Simulation summary

transition-state theory on rev-vdW-DF2//r2SCAN+rVV10 (no better than guessing on published processes) run on bare Cu(111) against SiOCH (modelled by methylated amorphous SiO2 with 2.8 Si-CH3 and 1.4 OH per nm²), initial uptake of Si(NCO)4 with no inhibitor, gas-phase precursor at a pressure of 10 Pa (remark: this method missed its lab check on sticking probabilities; first steps on ideal surfaces, not a film's selectivity; one patch of a glass that a learned potential made; the slab may have a lower form; this approach missed its lab check on selectivity; uptake on Cu(111) may be too high) finished: log10 of the uptake rate on Cu(111) over that on SiOCH (150 °C) = -0.1